First-principles data

r2SCAN+rVV10 gives Hf₀.₅Zr₀.₅O₂ (Pca2₁) doped with Sn at 6.25% of the cation sublattice (coherently strained (111) film, +2% biaxial, disorder represented by one Hf₁₅Zr₁₅Sn₂O₆₄ quasirandom cell, single ferroelectric domain, 1-axis long, 3-axis parallel to the fluorite-referenced polarization) (remark: not checked against measurements) an elastic constant C44 of 86 GPa, an elastic constant C55 of 63 GPa and an elastic constant C66 of 110 GPa. r2SCAN+rVV10 predicts that Hf₀.₅Zr₀.₅O₂ (Pca2₁) doped with Ti at 12.5% of the cation sublattice (coherently strained (111) film, +2% biaxial, disorder represented by one Hf₁₄Zr₁₄Ti₄O₆₄ quasirandom cell, single ferroelectric domain, 1-axis long, 3-axis parallel to the fluorite-referenced polarization) (remark: not checked against measurements) has an elastic constant C44 of 79 GPa, an elastic constant C55 of 29 GPa and an elastic constant C66 of 95 GPa. r2SCAN+rVV10 predicts that ferroelectric orthorhombic HfO₂ (space group Pca21) with 1.56% of the anion sites occupied by Se (zero external stress, Hf₃₂O₆₃Se periodic cell, one domain, index 1 for the long axis and 3 for the polar axis, pointing along P relative to fluorite) (remark: not checked against measurements) has an elastic constant C44 of 92 GPa, an elastic constant C55 of 96 GPa and an elastic constant C66 of 135 GPa. r²SCAN gives polar o-Hf₀.₂₅Zr₀.₇₅O₂ with 6.25% of the cations replaced by Mg and 3.12% of the O sites left vacant as compensation (no applied stress, random alloy modelled by one Zr₂₃Hf₇Mg₂O₆₂ SQS, single-domain, axis convention: 1 the longest axis, 3 parallel to P on the fluorite-referenced branch) (remark: not checked against measurements) an elastic constant C44 of 73 GPa, an elastic constant C55 of 71 GPa and an elastic constant C66 of 98 GPa. HSE predicts that polar orthorhombic (Pca21) ZrO2 with Ca on 6.25% of the cation sites and Ta on 12.5% of the cation sites (stress-free, one quasi-random Zr26Ta4Ca2O64 cell, single domain, axis 1 the long one and 3 along the polarization as counted from fluorite) (remark: not checked against measurements) has an elastic constant C44 of 82 GPa, an elastic constant C55 of 69 GPa and an elastic constant C66 of 109 GPa. r²SCAN gives polar orthorhombic (Pca21) Hf₀.₅Zr₀.₅O₂ with Mg on 3.12% of the cation sites and Ta on 6.25% of the cation sites (no applied stress, random alloy modelled by one Zr₁₅Hf₁₄Ta₂MgO₆₄ SQS, single-domain, axis convention: 1 the longest axis, 3 parallel to P on the fluorite-referenced branch) (remark: not checked against measurements) an elastic constant C44 of 89 GPa, an elastic constant C55 of 84 GPa and an elastic constant C66 of 123 GPa.